Within HSE06 hybrid DFT, Sc₅MgSe₆ (C2/m, no. 12) (remark: doubtful: it includes the strain energy of another functional's geometry) is found to have a ΔHf of -1.66 eV atom⁻¹.
Within TM, a neutral vacant O site (Va_O) (next to 1 Rh) in BiRh₂Ba₃O₉ (P3̄m1, no. 164) (30-atom cell) is found to have a cell spin magnetic moment of 4 μ_B and a highest spin magnetic moment among all atomic sites of 0.761 μ_B.
A neutral vacant Au site (Va_Au) (12-fold site) in Cu₂Au₁₀Ca (P1̄, no. 2) (26-atom cell) was studied in r2SCAN meta-GGA, where its electronic DOS in a window of about ±0.4 eV centered on the Fermi energy equals 0.270 states/eV per atom.
Ta incorporated on the Ge sublattice (Ta_Ge) (site 2 of 2) in hexagonal iron germanide (1 in 18) was studied in HSE06 hybrid DFT, where its electronic DOS in a window of about ±0.4 eV centered on the Fermi energy equals 0.329 states/eV per atom, its spin polarization near the Fermi level equals -2.85 %, its cell spin magnetic moment equals 43.73 μ_B and its highest spin magnetic moment among all atomic sites equals 2.675 μ_B.
The (100) face of Zn₄Th (I4/mmm, no. 139) (8.4 Å film) was studied in DFT (PBEsol), where its surface energy γ equals 1.49 J/m².
Within HSE06 hybrid DFT, Ti₃CrC₂N₂ (P4mm, no. 99) is found to have an electronic DOS in a window of about ±0.4 eV centered on the Fermi energy of 0.155 states/eV per atom and a highest spin magnetic moment among all atomic sites of 2.454 μ_B.
Within MACE-MPA-0 (machine-learned potential), Sc4HfN4 (R-3m) is found to have a G_Hill of 105.0 GPa, a VRH Young's modulus of 260.8 GPa, an elastic constant C11 of 356.2 GPa, an elastic constant C12 of 88.98 GPa, an elastic constant C13 of 73.11 GPa and an elastic constant C33 of 333.4 GPa.
Within rev-vdW-DF2, NiMoTi₂ (P4/mmm, no. 123) is found to have an average volume per atom of 14.5 Å3/atom.
Within r2SCAN meta-GGA, the (110) surface of K2MnH6 (Fm-3m) (5.7 Å film) is found to have a highest spin magnetic moment among all atomic sites of 2.557 μ_B.
Within MACE-MPA-0 (machine-learned potential), FeTa₅ (P4/mmm, no. 123) is found to have a ΔHf of -0.04 eV atom⁻¹.
Within DFT (PBEsol), the (100) face of PbCs₂Br₄ (C2/m, no. 12) (6.2 Å film) is found to have an ionization potential of 5.02 eV.
Within mBEEF, Cs2LiCrBr6 (P-3m1) is found to have a highest spin magnetic moment among all atomic sites of 3.090 μ_B.
The (100) face of MnBaAs₂O₈ (C2/m, no. 12) (8.1 Å film) was studied in r2SCAN+rVV10 (remark: not the ground state), where its surface energy γ equals 1.54 J/m².
Mn substituting for Ni in B2 NiAl (Pm-3m) (1 in 16) was studied in MACE-MPA-0 (machine-learned potential), where its substitution energy E_sub equals 0.98 eV.
Within MACE-MPA-0 (machine-learned potential), In₃MgSr (I4̄m2, no. 119) is found to have an average volume per atom of 28.7 Å3/atom.
Within PET-OMat-S (machine-learned potential), the (101̄0) face of In₃PdCa₃Ge₂ (P6̄2m, no. 189) (6.3 Å film) is found to have a surface energy γ of 0.82 J/m².